Computed values

crystal; symmetry; method; remark; magnetization M [μ_B/atom]
Ba2Cu2CoO2S2; I4/mmm, tetragonal; DFT-r2SCAN; -; 0.0
Lu3CrO6; Ia-3, cubic; r2SCAN+U; the magnetic order is undecided; 0.3
spinel mercury indium sulfide; -; DFT-r2SCAN; -; 0.0
SmAgSn; P63mc, hexagonal; DFT-PBE; 4f moments left out; 0.0
RbNiO2; I-42d, tetragonal; r2SCAN+rVV10; -; 0.0
AlCrF5; C2/c, monoclinic; r2SCAN+U; the magnetic order is undecided; 0.6
lanthanum zinc titanate (La2ZnTiO6); I4/m, tetragonal; DFT-r2SCAN; -; 0.0
Li2BO2F; Pmc21, orthorhombic; DFT-HSE06; -; 0.0
KNbMoO6; P21/m, monoclinic; DFT-r2SCAN; -; 0.0
CsTaTe3; P63/mmc, hexagonal; DFT-r2SCAN; -; 0.0
Li3NiMn2F12; I41md; r2SCAN+U; the magnetic order is undecided; 0.0
NaMgZr2F11; C2/m; DFT-r2SCAN; -; 0.0
Sr2CrRuO5; I4mm, tetragonal; DFT-r2SCAN; -; 0.0
PdPtBr4; P-1, triclinic; HSE06+D3; -; 0.0
NaLiCrO4; Cmcm, orthorhombic; DFT-r2SCAN; -; 0.0
BaSO4; Pnma; DFT-HSE06; -; 0.0
Fe7Ge; Im-3m; DFT-r2SCAN; -; 2.3
Rb2RuTaO6; Imma, orthorhombic; r2SCAN+rVV10; -; 0.0
manganese metagermanate ilmenite; -; PBE+U; -; 0.0
MgV2O4; Ama2, orthorhombic; r2SCAN+U; -; 0.0
RaSn2As2; R-3m, rhombohedral; rev-vdW-DF2; -; 0.0
manganese chloride (MnCl2); P2/m, monoclinic; r2SCAN+U; -; 1.1
MnCo2CuC; P4/mmm; DFT-r2SCAN; -; 1.4
Na2EuSiO4; I-42m; DFT-r2SCAN; -; 0.9
CaPbMnO4; Aea2, orthorhombic; DFT-r2SCAN; -; 0.0
Pb4SeBr6; Imm2; DFT-r2SCAN; -; 0.0
RaBaMn4P4; P4/mmm, tetragonal; DFT-r2SCAN; -; 0.0
MnOs; I41/amd, tetragonal; DFT-r2SCAN; -; 0.0
CsCd4Bi3; P4/mmm, tetragonal; DFT-r2SCAN; -; 0.0
BaCd2Sb2; P-3m1; r2SCANh; -; 0.0
CaNi3Al2; P6/mmm, hexagonal; DFT-r2SCAN; -; 0.0
MnAs2S4; C2/c, monoclinic; r2SCAN+rVV10; -; 0.0